Simulation summary

PBE gives monoclinic Zr3TaSe8 in P2/m (remark: doubtful: it includes the strain energy of another functional's geometry) an E_f of -1.21 eV per atom.

PBEsol predicts that orthorhombic CoFe in Cmmm has an E_f of 0.00 eV per atom.

In experiments on NaF (Fm-3m), the formation enthalpy is -136 kcal/mol (NaCl type, 298 K). PBE predicts that B1 NaF has an E_f of -2.72 eV per atom.

PBE+U predicts that hexagonal Zn4CoGaO7 in P63/mmc has an E_f of -1.73 eV per atom.

r2SCAN gives monoclinic Ti7C2N5 in C2/m (C2/m order with 43% unlike pairs) (remark: doubtful: it includes the strain energy of another functional's geometry) an E_f of -1.74 eV per atom.

PBEsol predicts that cubic ordered InSb0.75As0.25 in P-43m (remark: doubtful: it includes the strain energy of another functional's geometry) has an E_f of -0.09 eV per atom.

r2SCAN predicts that trigonal LaTiTaO6 in P312 (remark: doubtful: it includes the strain energy of another functional's geometry) has an E_f of -3.50 eV per atom.

MACE-MPA-0+D3(BJ) (machine-learned potential) predicts that orthorhombic MgPbZnS3 in Imm2 has an E_f of -0.85 eV per atom.

PET-OMat-S (machine-learned potential) predicts that cubic SnHf5N8 in F-43m has an E_f of -1.42 eV per atom.

r2SCAN predicts that monoclinic TiHf2NbO8 in C2/m (remark: doubtful: it includes the strain energy of another functional's geometry) has an E_f of -3.45 eV per atom.

PBE gives trigonal ordered Sc0.5In0.5N in P-3m1 an E_f of -0.78 eV per atom.

In experiments on SiC (phase not stated), the formation enthalpy is -65.3 kJ/mol (298 K, marked uncertain). r2SCAN+D4 predicts that 2H-SiC in P63mc (started as wurtzite) has an E_f of -0.37 eV per atom.

SevenNet-l3i5 (machine-learned potential) predicts that trigonal ZrMoN2 in P-3m1 (P-3m1 order with 62% unlike pairs) has an E_f of -0.83 eV per atom.

r2SCAN predicts that monoclinic Co3Bi2S2 in C2/m (remark: doubtful: it includes the strain energy of another functional's geometry) has an E_f of -0.18 eV per atom.

PBE gives monoclinic ordered Ge0.75Sn0.25O2 in C2/m an E_f of -1.59 eV per atom.

rev-vdW-DF2 predicts that rhombohedral ordered Sn0.2Ge0.8S0.2Te0.8 in R3m has an E_f of -0.19 eV per atom.